DFT results

crystal	symmetry	system	method	remark	result
Al	Fm-3m	self-supporting film (orientation (111), thickness 1.84 nm), 8 atomic layers thick, [1-21] transport direction, T = 300 K	RPBE on rescaled r2SCAN geometries	not checked against measurements	ballistic electrical conductance per unit width with a rigid -0.2 eV shift of the Fermi level 29.7 G₀/nm; ballistic electrical conductance per unit width with a rigid -0.1 eV shift of the Fermi level 30.1 G₀/nm; ballistic electrical conductance per unit width with a rigid +0.1 eV shift of the Fermi level 29.5 G₀/nm; ballistic electrical conductance per unit width with a rigid +0.2 eV shift of the Fermi level 29.3 G₀/nm
electron-impact fragmentation of RhF2 gas into the cation RhF⁺ and the atomic anion F⁻	-	-	ωB97M-V//ωB97X-D3(BJ)	not checked against measurements	minimum energy thermochemically required for the reaction at 0 K 10.14 eV
bare α-quartz SiO2(0001), closed by siloxane bridges	-	band of the scissor of CH2 bonded to C and N (mixed with the antisymmetric deformation of CH3 bonded to N; antisymmetric deformation of CH3 bonded to C; the lower in wavenumber of 2 such; one mode per cell) at the reacting site after the step Hf(NEtMe)4 → Hf(NEtMe)3* + NEtMe*, cell area 1.4 nm²	r2SCAN+rVV10	such values missed their lab check in r2SCAN+rVV10; the product may have lower forms	harmonic vibrational wavenumber ν̃ 1458 1/cm
clean (0001) face of Al2O3 in the alpha phase	-	surface O atom (bonded to 5 Al; 2.1 Å below the adsorbate-free surface's top heavy atom; one of 3 alike) beside reacted SiMeCl3 (split into CH3Cl2Si (on Al and O) and Cl (on Al)), at a coverage of 0.73/nm²	r2SCAN+rVV10	other products may be lower	distance from O to its nearest bonded Al neighbour 1.88 angstrom; longest O–Al bond 2.26 angstrom
wurtzite GaN with Zn on 25% of the cation sites and Nb on 12.5% of the cation sites	-	stress-free, one quasi-random Ga30Zn12Nb6N48 cell, uniform polarization reversal through the layered hexagonal structure	PBEsol	the same calculation in r2SCAN+rVV10 missed its lab check; real films switch at far lower fields	intrinsic Ec from the steepest slope of the path (forward) 23.2 MV/cm; intrinsic coercive field for backward switching, from the steepest slope of the energy path 23.3 MV/cm
gadolinium–germanium co-doped tetragonal ZrO2 (P42/nmc), on 12.5% and 6.25% of cation sites respectively, with 3.12% of O sites vacant as compensation	-	0 GPa, Zr26Gd4Ge2O62 quasirandom supercell, single configuration	r2SCAN+rVV10	-	mean net Bader charge of Gd 2.22 e; mean net Bader charge of Zr 2.69 e; mean net Bader charge of Ge 2.49 e; mean net Bader charge of O -1.35 e
the gas-phase ion-pair formation e⁻ + Zr(SiMe3)Cl3 → ZrCl3⁻ + SiMe3⁺ + e⁻	-	-	r2SCAN-D4//ωB97X-D3(BJ)	not checked against measurements; a ground state's spin is unsure	minimum energy thermochemically required for the reaction at 0 K 7.27 eV
the gas-phase reaction Zr(NEtMe)4 + H2O → Zr(NEtMe)3(OH) + HNEtMe	-	-	ωB97M-V//PBE0-D3(BJ)	not checked against measurements; the reactants first form a complex; the barrier from the reactants' complex may be much higher	enthalpy of activation at 298 K (one step, relative to separated reactants) -30.3 kJ mol⁻¹; single-step activation free energy from separated reactants at 298 K and 1 bar 18 kJ mol⁻¹; single-step activation free energy from separated reactants at 500 K and 1 bar 51 kJ mol⁻¹; single-step activation free energy from separated reactants at 700 K and 1 bar 84 kJ mol⁻¹